## orthorhombic VTmO₃, neutral O vacancy (Vac_O), O-rich limit
r2SCAN results
E_f: 6.29 eV

## Ba4MgAg3 in Pmm2, neutral Mg vacancy, Mg-rich
r2SCAN results
E_f: 0.15 eV